Simulation summary

formula  system  theory  remark  bond dissociation energy at 0 K [eV]
the gas-phase dissociation AlMeI2 → AlI2 + CH3  -  B2GP-PLYP-D3(BJ)//ωB97X-D3(BJ)  not checked against measurements  3.31
cleavage of the GaFBr–Br bond in gas-phase GaFBr₂  -  B2GP-PLYP-D3(BJ)//ωB97X-D3(BJ)  not checked against measurements  3.52
cleavage of the CF₃S–H bond in gas-phase CF₃SH  parent molecule: trifluoromethanethiol  B2GP-PLYP-D3(BJ)//ωB97X-D3(BJ)  not checked against measurements  3.74
cleavage of the CoCl(OH₂)–Cl bond in gas-phase CoCl₂(OH₂)  -  PBE0-D3(BJ)//ωB97X-D3(BJ)  not checked against measurements  3.84
the gas-phase dissociation nPrOH → CH3CH2CH2O + H  parent molecule: 1-propanol  PBE0-D3(BJ)//ωB97X-D3(BJ)  not checked against measurements  4.18
loss of OH from AsO₂(OH) to give AsO₂ in the gas phase  -  r2SCAN-D4//ωB97X-D3(BJ)  not checked against measurements  2.98
the gas-phase dissociation W(O)H2 → WH2 + O  -  PBE0-D3(BJ)//ωB97X-D3(BJ)  not checked against measurements  7.37
gas-phase dissociation Zr(NH2)3(NMe2) → Zr(NH2)2(NMe2) + NH2  -  ωB97M-V//ωB97X-D3(BJ)  not checked against measurements  4.26
the gas-phase dissociation SiH2(tBu) → SiH(tBu) + H  -  r2SCAN-D4//ωB97X-D3(BJ)  not checked against measurements  3.08
gas-phase dissociation BEtCl2 → BEtCl + Cl  -  B2GP-PLYP-D3(BJ)//ωB97X-D3(BJ)  not checked against measurements  5.15
gas-phase dissociation GaH2Me → GaHMe + H  -  PBE0-D3(BJ)//ωB97X-D3(BJ)  not checked against measurements  3.28
gas-phase dissociation Mg(OMe) → Mg + OCH3  -  PBE0-D3(BJ)//ωB97X-D3(BJ)  not checked against measurements  2.38